Crystal; Space group; Functional; Remark; Result; expt.
spinel LiTi2O4; -; DFT (r2SCAN); the same as without the splitting, since it is a metal in r²SCAN; highest phonon at Γ with LO-TO splitting 639 cm⁻¹; -
Li2GeO3; Cmc21; HSE06+D3; -; highest phonon at Γ with LO-TO splitting 933 cm⁻¹; -
Be; P63/mmc; BEEF-vdW; the same as without the splitting, since it has no polar mode; highest phonon at Γ with LO-TO splitting 708 cm⁻¹; -
monoclinic Li3NiCoMnO6; #5; DFT (LDA); -; highest phonon at Γ with LO-TO splitting 626 cm⁻¹; -
tetragonal BiOCl; #129; HSE06+D3; -; highest phonon at Γ with LO-TO splitting 564 cm⁻¹; -
covellite CuS; -; r2SCANh; the same as without the splitting, since it is a metal in r²SCANh; highest phonon at Γ with LO-TO splitting 485 cm⁻¹; -
chalcopyrite ZnGeP2; -; revPBE+D3; -; highest phonon at Γ with LO-TO splitting 411 cm⁻¹; -
rock salt LiBr; -; DFT (r2SCAN); -; "highest phonon at Γ with LO-TO splitting 334 cm⁻¹; LO phonon at Γ 334 cm⁻¹"; zone-centre LO phonon 325 cm⁻¹ (NaCl type, infrared reflectivity oscillator fit)